{"formula": "Si3CGe2 (11-20) surface", "sg": "P3m1, #156", "case": "3.6 Å film", "xc": "PBE", "E_vac − E_CBM [eV]": 4.35}